{"formula": "germanium (100) surface, initially bare with p(2×2) buckled dimers, with 4.7 × 10¹⁴ I atoms/cm² adsorbed", "case": "removal of one surface atom as GeI4(g), A = 1.28 nm² per surface cell", "xc": "r2SCAN+rVV10", "remark": "not checked against measurements; an upper bound", "removal energy (at the easiest site found, with any ligands taken from the surface) [eV]": 5.49}
{"formula": "single Ar atom inserted into amorphous Ru50Ta50", "case": "in one cell, at the most stable site, with nearby atoms Ta 2.47, Ta 2.49, Ru 2.60, Ta 2.70, Ta 3.08 Å away, without zero-point energy", "xc": "RPBE on rescaled r2SCAN geometries", "remark": "not checked against measurements; a learned potential made the glass", "solution energy at the most stable site (per atom, from Ar gas) [eV]": 6.49}
{"formula": "gallium mononitride (GaN)", "case": "interstitial Ru atom (Ru_i), charge +1, spin 1/2, about Cs symmetry, nucleus: Ga with 4 N at 1.93 to 1.95 Å, 3.93 Å from the atom with the most spin", "xc": "HSE06 hybrid DFT", "remark": "this charge is never the stable one", "quadrupole coupling eQVzz/h of ⁶⁹Ga [MHz]": -5.65, "field-gradient asymmetry η": 0.67, "net spin on the atom (in its Voronoi cell) [electrons]": 0.010, "net s spin on the atom (in its PAW sphere) [electrons]": 0.002, "net p spin on the atom (in its PAW sphere) [electrons]": 0.005, "net d spin on the atom (in its PAW sphere) [electrons]": 0.001}
{"formula": "zinc-blende ZnS", "case": "S-on-Zn antisite (SZn), spin state with total moment 0 μB for defect charge 0 and 1 μB for defect charge -1", "xc": "DD-r2SCAN", "remark": "a lower electronic state was found; such values missed their lab check", "vertical emission energy if radiative (electron capture at charge 0) [eV]": 0.54, "vertical photoionization energy (electron release from charge -1) [eV]": 2.79, "vertical emission energy if radiative (hole capture at charge -1) [eV]": 1.14, "vertical photoionization energy (hole release from charge 0) [eV]": 3.39}
{"formula": "H-covered Ru(0001) (θ = 1 ML, fcc sites)", "case": "S atom (in a molecule with no bond to the surface; bonded to H and C) of intact adsorbed PhSH, surface concentration Γ = 0.99 nm⁻²", "xc": "RPBE ΔSCF on r2SCAN+rVV10 geometries", "remark": "its lab check passed, but had no case like this; a charge-transfer final state, so the main line may lie higher", "core-level S 2p3/2 binding energy (from the Fermi level, calibrated to one measured line) [eV]": 163.33}
{"formula": "Al8SbAs7", "sg": "F-43m", "case": "interstitial C atom (C_i), atomically ordered alloy", "xc": "HSE06 hybrid DFT", "remark": "a lower state may be missing; this method missed its lab check", "transition level above valence band (+1/0) [eV]": 0.30, "transition level below conduction band (+1/0) [eV]": 1.37, "transition level above valence band (0/-1) [eV]": 1.32, "transition level below conduction band (0/-1) [eV]": 0.35}
{"formula": "a-InGaZnO4 (cooling rate 3 K/ps)", "case": "hydroxyl's O at interstitial H (charge +1)", "xc": "HSE06 ΔSCF on r2SCAN geometries", "remark": "a learned potential made the glass; some sites include a lasting rearrangement of the glass", "scatter (1σ) of the core-level O 1s binding-energy shift (over 33 sites) [eV]": 0.31}
{"formula": "amorphous In-Ga-Zn-O (In:Ga:Zn = 1:3:6)", "case": "O atom (bonded to 1 In, 1 Ga and 1 Zn; 3.30 Å from the defect) at an O vacancy holding one H (charge +1; as H on metal; the missing O was bonded to 4 Zn; nearest metals Zn at 1.8 Å, Zn at 2.1 Å, Zn at 2.7 Å, Zn at 2.8 Å and Ga at 3.5 Å)", "xc": "r2SCAN meta-GGA", "remark": "such values missed their lab check; a learned potential made the glass", "quadrupole coupling C_Q of ¹⁷O [MHz]": 5.05, "field-gradient asymmetry η": 0.09}
{"formula": "clean Rh(111)", "case": "N atom (bonded to 2 C and Ta; one of 2 alike) of intact adsorbed Ta(NMe2)5, surface concentration Γ = 1.01 nm⁻²", "xc": "PBEsol ΔSCF on r2SCAN+rVV10 geometries", "remark": "not checked against measurements; at best metastable, as a reacted form is lower; the hole is probably overscreened in this small cell; a charge-transfer final state, so the main line may lie higher", "core-level N 1s binding-energy shift (relative to N bonded to 2 C and Ta in gaseous Ta(NMe2)5, a mean over 5 such atoms, after adding the adsorbate-free surface's work function) [eV]": 0.24}
{"formula": "amorphous In-Ga-Zn-O (In:Ga:Zn = 3:1:1)", "case": "O atom (bonded to 2 In and 2 Ga; to 1 In and 2 Ga without the defect; 2.76 Å from the defect) at an O vacancy with one H 2.8 Å away (charge -1; as H on metal; the missing O was bonded to 3 In; the metals nearest to the vacant site are In at 1.6 Å, In at 1.8 Å, In at 2.3 Å, In at 3.2 Å and Ga at 3.6 Å)", "xc": "LAK on r2SCAN geometries", "remark": "such values missed their lab check; a learned potential made the glass; it may ionize in a larger cell; metals trap two of the electrons, and in HSE06 such forms are almost never as stable as charge +1", "quadrupole coupling C_Q of ¹⁷O [MHz]": 2.72}
{"formula": "atomic H on the Ni-terminated δ-Ni2Si(100) surface", "case": "axes b < a < c, the most weakly bound atom of an adsorbed layer of 9.6 H atoms/nm² (5 per cell), with the others left on the surface, most stable site", "xc": "rev-vdW-DF2", "remark": "metastable, as a structure with two adatoms bonded lies lower", "height of H above the clean surface's top atoms [Å]": 0.70, "distance from H to the nearest Ni [Å]": 1.59, "distance from H to the nearest Si [Å]": 1.70, "distance from H to the nearest other H of the layer [Å]": 2.19, "Bader charge of H [e]": -0.41}
{"formula": "fluorinated alpha-Al2O3(0001), 10.2 F/nm²", "case": "ligand transfer F* + AlCl2(CH3) → Cl* + AlFCl(CH3), which hands Cl to a top Al atom (originally bonded to 2 O and 2 F), A = 1.37 nm² per surface cell", "xc": "r2SCAN+rVV10", "remark": "not checked against measurements; the starting site has a lower form", "energy of the most strongly bound state found (relative to the separated reactants) [eV]": -1.99, "reaction energy (from the most strongly bound state found to the separated products) [eV]": 1.95}